{"formula": "amorphous SiO2 surface with OH at an areal density of 4.1 nm⁻²", "case": "Cl atom (in Cl2MoO; bonded to Mo; accepting an H bond from O; one of 2 alike) of the adsorbed product of the step O-H* + O-MoOCl3* → (O)2MoOCl2* + HCl (earlier: MoOCl4 binds at O-H and loses Cl as HCl), coverage 0.69 × 10¹⁴ cm⁻²", "xc": "r2SCAN ΔSCF on r2SCAN+rVV10 geometries", "remark": "not checked against measurements; one small patch, and a learned potential made the glass; the surface is metastable, as it has a lower form; the product may have lower forms", "core-level Cl 2p3/2 binding-energy shift (relative to Cl bonded to Mo in gaseous MoOCl4) [eV]": -0.79, "initial-state part of the Cl 2p3/2 shift (relative to Cl bonded to Mo in gaseous MoOCl4) [eV]": -0.36, "final-state (screening) part of the Cl 2p3/2 shift (relative to Cl bonded to Mo in gaseous MoOCl4) [eV]": -0.43}
{"formula": "clean (001) face of HfO2 in the monoclinic phase", "case": "Cl atom (bonded to Mo, and to Hf of the surface) of intact adsorbed MoO2Cl2, coverage 0.95 × 10¹⁴ cm⁻²", "xc": "PBEsol ΔSCF on r2SCAN+rVV10 geometries", "remark": "not checked against measurements; the surface is metastable, as it has a lower form; partly dissociated, with a bond stretched by over 18%; at best metastable, as a reacted form is lower; a bond of the surface opens", "core-level Cl 2p3/2 binding-energy shift (relative to Cl bonded to Mo in gaseous MoO2Cl2) [eV]": -2.67}
{"formula": "(111) face of TiN with NH filling all positions of the missing next nitrogen layer", "case": "Cl atom (in Cl3Ti; bonded to Ti; accepting an H bond from N; Cl-Ti 2.43 Å) of the adsorbed product of the step N-H* + TiCl4 → N-TiCl3* + HCl, coverage 1.08 × 10¹⁴ cm⁻²", "xc": "PBEsol ΔSCF on r2SCAN+rVV10 geometries", "remark": "not checked against measurements; an idealized termination; the product may have lower forms", "core-level Cl 2p3/2 binding-energy shift (relative to Cl bonded to Ti in gaseous TiCl4, after adding the adsorbate-free surface's work function) [eV]": -5.92}
{"formula": "H-terminated Si(100)-(2×1) (one H per dimer atom)", "case": "Cl atom (bonded to Nb; Cl-Nb 2.26 Å) of intact adsorbed NbCl5, coverage 0.85 × 10¹⁴ cm⁻²", "xc": "PBEsol ΔSCF on r2SCAN+rVV10 geometries", "remark": "not checked against measurements; less sure, as electrons probably drifted into a level that the hole pulls down", "core-level Cl 2p3/2 binding-energy shift (relative to Cl bonded to Nb in gaseous NbCl5, 2.27 Å from its heavy neighbour) [eV]": -1.78}